First-principles data

| compound | case | functional | remark | E_vac − E_VBM(bulk) at the positive polar surface [eV] | depth of the bulk valence band maximum below the vacuum level of the negative polar face [eV] |
|---|---|---|---|---|---|
| free-standing (111) slab of polar orthorhombic (Pca21) ZrO₂ with 5 cation layers | polar axis c, 1×2 cell, with 1 × (OH⁻ added on the positive face and H⁺ added on the negative face) per 92 Å² cell | r2SCAN+rVV10 | the same calculation in HSE06 missed its lab check; sensitive to the arrangement of H; the k-mesh can miss a band edge | 6.56 | 7.30 |